First-principles data

Compound & Symmetry & Method & Result \\
\hline
Cu$_4$Ge$_4$Mg$_3$ & Immm, no. 71 & r2SCAN & Cu 3d PDOS at E$_F$ (states/eV/Cu atom) 0.13; Ge 4s PDOS at E$_F$ (states/eV/Ge atom) 0.036; Ge 4p PDOS at E$_F$ (states/eV/Ge atom) 0.50 \\
Sr3Al4 & Cmcm & r2SCAN & intraband plasma frequency 2.60 eV; √⟨v_F²⟩ 3.65 ×10⁵ m/s; figure of merit ρ$_{0λ}$ 29.2 ×10⁻¹⁶ Ω m²; ω$_p$,min 1.27 eV; plasma frequency along the direction where it is highest 3.69 eV; ρ$_{0λ}$ along the best axis 15.7 ×10⁻¹⁶ Ω m² \\
HSiTa$_2$ & I4/mcm, no. 140 & r2SCAN & density of states at the Fermi level with spin-orbit coupling 0.36 per eV per atom; cohesive energy including spin-orbit coupling 6.01 eV/atom \\
TaTi$_2$ & P6/mmm, no. 191 & r2SCAN & mean ε2 over 800–2500 nm (interband only, no Drude term) 36 \\
CsOPS$_2$ & Immm, no. 71 & r2SCAN+rVV10 & electron density-of-states effective mass 1.4 mₑ; effective conduction band density of states (300 K) 4.1e+19 per cm³; ΔE to next CB 0.29 eV; m$_h$* 1.4 mₑ; DOS effective mass m*$_{DOS}$ (holes) 2.9 mₑ; N$_v$ at 300 K 1.3e+20 per cm³ \\
Al$_2$GeSe & I$\bar{4}$2d, no. 122 & r2SCAN & 3p-projected electron count per Al site in the occupied bands 1.7; 4s-projected electron count per Ge site in the occupied bands 1.2; occupied Ge 4s band center relative to the valence band maximum -8.21 eV; 4p-projected electron count per Ge site in the occupied bands 3.3; occupied Ge 4p band center relative to the valence band maximum -1.75 eV; 4p-projected electron count per Se site in the occupied bands 4.5 \\
Na2RaCoV2O8 & P-3 & r2SCAN+U & Co spin moment magnitude (with SOC) 2.62 Bohr magnetons; total spin magnetization with SOC 3.00 μB per formula unit \\
H$_3$ILiN & Cmc2$_1$, no. 36 & r2SCAN+rVV10 & DOS effective mass m*$_{DOS}$ (holes) 3.3 mₑ; N$_v$ at 300 K 1.5e+20 per cm³; valence-band separation E$_{v1}$ − E$_{v2}$ 0.01 eV \\